First-principles data

crystal  space group  case  method  remark  result
bare NiO(100)  -  reaction Ni(acac)* + Hacac(g) → Ni(acac)2* + H* (on O) at a top Ni atom (originally bonded to 5 O), 1.38 nm² cell  ωB97M-V//r2SCAN+rVV10  not checked against measurements; crowded by its periodic images  reaction energy of the ligand uptake step -1.36 eV
antiparallel-stacked SnS2 bilayer (interlayer sliding, AbC AcB → AbC BaC)  -  8 GPa pressure applied perpendicular to the layers, first letter is the lowest site, anion sites in capitals  DFT-LDA  not checked against measurements  C11 component of the monolayer's 2D stiffness tensor 77.5 N/m; C12 component of the monolayer's 2D stiffness tensor 18.6 N/m
α-quartz silicon(IV) oxide  -  P(Si)–As(Si) pair, charge -1, spin 1/2, about C1 symmetry, nucleus: O with 1 Si at 1.59 Å and 1 As at 1.82 Å, 1.82 Å from the atom with the most spin  r2SCAN on HSE06 geometries  this charge is never the stable one  nuclear quadrupole coupling constant of ¹⁷O -6.70 MHz; spin-up minus spin-down electron count in the atom's Voronoi cell 0.051 electrons
a free-standing (100) film of 4 cation layers cut from anatase (I41/amd) TiO2  -  bare  one-shot HSE06 on r2SCAN+rVV10 orbitals and geometries  not checked against measurements; the k-mesh can miss a band edge  ionisation energy (mean of both faces) 8.20 eV
bond scission of adsorbed Rh(C2H5)(PF3)2 that gives Rh(C2H4)(PF3)2* and H* on rhodium (111)  -  -  rev-vdW-DF2  this method puts whole depositions too far uphill  ΔE_rxn (species adsorbed separately) -0.28 eV
4H-SiC  P63mc  B on C's site, on the quasi-cubic site of C, net spin 1 μB at charge 0 and 0 μB at charge -1  HSE06 hybrid DFT  such values missed their lab check  lattice relaxation energy in charge state 0, starting from the relaxed structure of charge state -1 0.34 eV; dimensionless Huang–Rhys coupling constant S for the defect relaxing in charge state 0 from its charge -1 geometry 4.8; effective phonon energy ħΩ in charge state 0, along the 0/-1 configuration coordinate 61 meV; lattice relaxation energy in charge state -1, starting from the relaxed structure of charge state 0 0.42 eV; dimensionless Huang–Rhys coupling constant S for the defect relaxing in charge state -1 from its charge 0 geometry 5.4; effective phonon energy ħΩ in charge state -1, along the 0/-1 configuration coordinate 71 meV
N_O defect in a-Ga-Zn-O (Ga/Zn = 1/5)  -  3-fold O site, pre-defect distances 1.88/1.90 Å to Zn and 1.98 Å to Ga  DD-PBE0  a learned potential made the glass; not checked against measurements, and a related check on crystals missed; one site in one model; includes a lasting rearrangement of the glass  O vacancy filling energy relative to ½N2 (q = 0 empty, q = -1 filled, EF at the CBM, negative if exothermic) 0.71 eV; O vacancy filling energy relative to ½N2 (q = +2 empty, q = -1 filled, EF at the CBM, negative if exothermic) -0.84 eV
boron substituting for a single rhodium atom 0.8 Å beneath the silicon-terminated (011) surface of RhSi in the MnP structure  -  axis convention b < a < c, B relaxes away from the substitutional site  RPBE on rescaled rev-vdW-DF2 geometries  the same calculation in rev-vdW-DF2 missed its lab check on pure metals  substitution energy of B for Rh (B referenced to gas-phase BH3 minus 3/2 H2, Rh to solid Rh) 2.11 eV; segregation energy ΔE_seg referenced to a like site 3.3 Å beneath the surface (negative values favour this site) -0.52 eV
gaseous AlH2(nPr)  -  name: dihydrido(propyl)aluminium  ωB97X-D3(BJ)  -  aluminum–hydrogen distance (centre to ligand) 1.591 Å; aluminum–carbon distance (centre to ligand) 1.954 Å; smallest angle between Al–C and Al–H bonds at the same Al atom 119 degrees; max. bond angle C-Al-H 122 degrees; H–Al–H angle 119 degrees
monoclinic hafnium dioxide  -  H(i)–N(O) pair, O site in a shell of 4 Hf, mean radius 2.20 Å, charge states -1 and -2 with net moments of 1 μB and 0 μB respectively, the -1 state being metastable  HISS  one charge is never the lowest (negative U); the pair isn't bound at some charges; one vibration describes it poorly; the host also self-traps holes; such barriers missed their lab check, and real ones can be far lower  Marcus barrier for hole capture in charge state -2 0.25 eV
the gas-phase dissociation CH3 → CH2 + H  -  -  B2GP-PLYP-D3(BJ)//ωB97X-D3(BJ)  not checked against measurements  D_0 4.67 eV
NiSi(010) (clean surface, Pnma indexing, b = shortest axis)  -  surface Si atom (bonded to 4 Ni and Si, and to Cl of the adsorbate; 0.1 Å above the adsorbate-free surface's top heavy atom; one of 2 alike) beside reacted SnCl4 (split into Cl2Sn (on Ni and Si) and 2 × Cl (on Si)), 0.89 nm⁻² coverage  r2SCAN+rVV10  the thin slab distorts; the surface is metastable, as it has a lower form; other products may be lower  minimum bond distance r_min(Si–Ni) 2.26 Å; Si-Ni bond length (max) 2.42 Å; bond length d(Si-Si) 2.48 Å; interatomic distance of the Si-Cl bond (substrate to adsorbate) 2.12 Å
amorphous Ga-Zn-O with Ga:Zn = 1:1  -  Ga atom (bonded to 4 O and 1 H; to 4 O without the defect; 1.83 Å from the defect) at an O vacancy holding one H (charge -1; as H on metal; the missing O was bonded to 3 Ga; nearest metals Ga at 1.8 Å, Ga at 1.9 Å, Ga at 2.3 Å, Zn at 3.1 Å and Zn at 3.2 Å)  r2SCAN meta-GGA  not checked against measurements; a learned potential made the glass; metals trap two of the electrons, and in HSE06 such forms are almost never as stable as charge +1; without the cell's charged background, about 0.2 eV higher per unit of positive charge; with the core hole its sign may differ  Ga 1s binding energy shift in the initial-state approximation, relative to the Ga mean in the pristine film 0.16 eV; Ga 1s binding energy shift without final-state effects, relative to the same atom in the absence of the defect 0.12 eV
isolated Ni atom on suspended defect-free single-layer h-BN, strained 2% biaxially in tension  -  -  rev-vdW-DF2 on r2SCAN+rVV10 geometries  the same calculation in r2SCAN+rVV10 missed its lab check  maximum binding energy over all sites, relative to the free atom (positive = bound) 1.24 eV; saddle-point energy for permeation relative to the free atom 3.75 eV
W(110), with half a layer of O in threefold hollows (2×1)  -  reaction HfCp(NMe2)3 → Hf(C5H5)(NMe2)2* + NMe2* (HfCp(NMe2)3 = (cyclopentadienyl)tris(dimethylamido)hafnium), 1.13 nm² cell, gas at 10 Pa  transition-state theory on rev-vdW-DF2//r2SCAN+rVV10  this method missed its lab check on sticking probabilities; crowded by its periodic images; no saddle was found; the product can fall back, so it assumes a further step that takes 1 s  log10 of the net rate per site in s⁻¹ at 150 °C, for this reaction in the absence of competing ones 1.6; log10 of the net rate per site in s⁻¹ at 250 °C, for this reaction in the absence of competing ones -2.6; log10 of the net rate per site in s⁻¹ at 350 °C, for this reaction in the absence of competing ones -5.4; log10 of the net rate per site in s⁻¹ at 450 °C, for this reaction in the absence of competing ones -7.5
Fe single atom on free-standing 1H-phase MoS2 monolayer with one Nb dopant occupying one Mo site  -  TS for passing through the sheet  r2SCAN+rVV10  the path crosses beside the opening  sheet deformation energy 3.08 eV
threefold-coordinated N with a dangling bond (bonded to two Ga and one Al) near Si3N4/Al0.25Ga0.75N interfaces on polar Al0.25Ga0.75N faces  -  in Al0.25Ga0.75N, 1.0 Å from interface 2 (Si3N4 on N-face Al0.25Ga0.75N(000-1)), EF at the Al0.25Ga0.75N VBM, referenced to molecular H2  HSE06 hybrid DFT  one site in one model; a nearby site is lower; a lower state of another sort isn't counted; not checked against measurements  E_f from the H-passivated site, q = 0 1.98 eV
B interstitial in a-Ta50Si20N30  -  initial guess: largest voids, structure relaxed, mean across sites  r2SCAN meta-GGA  a learned potential made the glass  QB(B), relaxed site -0.26 e; volume enclosed by the zero-flux surfaces around B at its equilibrium site 9.2 Å³; magnetic moment on B at its relaxed site 0.0 Bohr magnetons; first-neighbour distance of the B atom at its local energy minimum 1.70 Å
an extra Ir atom in hydrogenated amorphous silicon nitride (SiN:H) with 20% H  -  charge +1, Fermi level at mid-gap, mean over cells' lowest sites  r2SCAN meta-GGA  not checked against measurements; the glass is a bond-switching model; the glass settled further in some cells  formation energy in the Ir-rich limit (bulk Ir reference) 2.05 eV; incorporation energy relative to an isolated Ir atom -5.06 eV
elementary step SiClI2* + * → SiClI* + I* on C54-TiSi2(111) with Si termination  -  -  RPBE//rev-vdW-DF2  not checked against measurements  ΔE_rxn (species adsorbed separately) -0.20 eV
aqueous cleavage of the B-O bond of B(OH)2-OPO(OH)2 (a cluster model of borophosphosilicate glass) by OH⁻  -  explicit solvation by 3 further H2O, 1 mol dm⁻³ etchant, by an associative mechanism  ωB97M-V/SMD//B3LYP-D4  this method missed its lab check  E_elec(PC) rel. to isolated reactants -176.2 kJ mol⁻¹
Cd at the symmetric [1-210] tilt grain boundary with (10-11) boundary plane in hcp Ti  -  areal solute density 1/0.78 nm⁻²  DFT (PBEsol)  only its sign in r2SCAN was checked against measurements; the host has moments that may be an artifact  solute-induced change in the work of separation per solute atom in the Rice-Wang model, lowest-energy site on either fracture surface (negative = embrittling) -0.88 eV
the gas-phase oxidative addition Rh(C2H4)Cp + SiH2Cl2 → RhH(SiHCl2)(C2H4)Cp  -  -  PW6B95-D3(BJ)//ωB97X-D3(BJ)  the same calculation in ωB97M-V missed its lab check on transition metals' reaction enthalpies  heat of reaction ΔH at 298 K -192.2 kJ mol⁻¹
third transition state in the aqueous cleavage of the Si-Si bond of SiHF2-SiH3 (a cluster model of silicon) by HF2⁻  -  3 further explicit waters, etchant at 1 mol/L, associative path; at this point: Si-Si breaks  ωB97M-V/SMD//B3LYP-D4  -  Wiberg index of the scissile Si–Si bond to the leaving group 0.26; intrinsic atomic orbital partial charge on the central silicon atom 1.70 e; q_IAO(leaving Si) -0.22 e
HF-mediated Sn–O bond scission in the SnO2 model cluster Sn(OH)2F-OSn(OH)3 in water  -  extra explicit waters: 3, etchant: 1 M, path: new group binds to the metal first  ωB97M-V/SMD//B3LYP-D4  this method missed its lab check; includes the metal's uptake of water; the metal may hold too few waters; forms with a further bridge, which can be much lower, were left out  G(reactant complex) − G(separated reactants) at 25 °C -85.9 kJ mol⁻¹; G(TS1) − ΣG(isolated reactants) at 25 °C (Sn–F bond formation and 2 H transfers) -69.1 kJ mol⁻¹; G(intermediate) − G(separated reactants) at 25 °C (bond intact, new non-aqua ligand on the metal) -117.0 kJ mol⁻¹; free energy of the product complex with respect to the isolated reactants at 25 °C -104.0 kJ mol⁻¹
zinc-blende SiGe  -  Va(Si)–Va(Ge) pair, an ordered alloy, charge -3, spin 1/2, about C1 symmetry, nucleus: Ge with 3 Si at 2.42 to 2.44 Å, with the most spin  r2SCAN on HSE06 geometries  sensitive to the k-mesh  spin-up minus spin-down electron count in the atom's Voronoi cell 0.240 electrons
isolated Mo adatom on Ru(0001) with 25% Ga in the top layer  -  -  transition-state theory on r2SCAN+rVV10 with PBEsol's prefactor  not checked against measurements; the slab's magnetism may be an artefact; the added element's arrangement is assumed  k_hop per path along the easiest direction (T = 25 °C) 4.5e-08 s⁻¹; k_hop per path along the easiest direction (T = 100 °C) 0.00044 s⁻¹; k_hop per path along the easiest direction (T = 250 °C) 16 s⁻¹; k_hop per path along the easiest direction (T = 400 °C) 5200 s⁻¹
theta-aluminium oxide  -  N(O) center, lowest-energy structure taken separately for each charge  r2SCAN meta-GGA  not checked against measurements  relaxation volume at charge -1, Fermi level at the top of the valence band 3.6 Å³; relaxation volume in charge state -1 with the Fermi level at the conduction band minimum -3.6 Å³; dΔE_f/dε for (001) in-plane biaxial strain (positive in tension), q = -1, εF = 0 at the VBM -82 meV/%; dE_f/dε (uniaxial stress ∥ [100], tensile ε > 0, q = -1, EF = E_VBM) -31 meV/%
bare molybdenum(110)  -  reaction MoOF4 → MoOF3* + F* at a full inhibitor layer of aniline (bound by aniline → C6H6N* + ½ H2; 2.6 per nm²), at a gas pressure of 10 Pa, in a 1.54 nm² simulation cell  transition-state theory on r2SCAN+rVV10  not checked against measurements; each molecule is taken to wait as the bound ion; the adsorbed precursor is ionized, so this holds only at about one per cell; the inhibitors move aside, over an unknown barrier; the product can fall back, so it assumes a further step that takes 1 s; the top may be a constrained point on the way into the layer; with estimated vibrations  log10 of the net rate per site in s⁻¹ at 250 °C, for this reaction in the absence of competing ones -2.8; log10 of the net rate per site in s⁻¹ at 400 °C, for this reaction in the absence of competing ones -2.5; log10 of the net rate per site in s⁻¹ at 550 °C, for this reaction in the absence of competing ones -3.7
gas-phase EI fragmentation pathway MoF4(NH2) + e⁻ → [MoF4]⁺ + NH2 + 2e⁻  -  -  CCSD(T)//ωB97X-D3(BJ)  not checked against measurements; some of this molecule's thresholds have a large triples correction  thermochemical threshold Eth(0 K) 12.60 eV
bare Si(100) slab with p(2×2) dimer buckling  -  Cl atom (in ClH2Si; bonded to Si) of reacted SiH2Cl2 (split into ClH2Si (on Si) and Cl (on Si)), 0.85 nm⁻² coverage  HSE06 ΔSCF on r2SCAN+rVV10 geometries  not checked against measurements; other products may be lower  chemical shift ΔEb of the chlorine 2p3/2 binding energy relative to chlorine bonded to silicon in SiH2Cl2 vapour -1.83 eV
gaseous GeBr3I  -  name: tribromoiodogermane  ωB97M-V//ωB97X-D3(BJ)  not checked against measurements  adiabatic ionisation energy 9.72 eV; EA_adiab 2.43 eV